crystal	symmetry	system	theory	remark	maximum zone-center phonon frequency (no LO-TO splitting) [cm^-1]
KTiO₃	C2/m	in the KHfO₃ lattice	HSEsol+SOC	without LO-TO splitting	930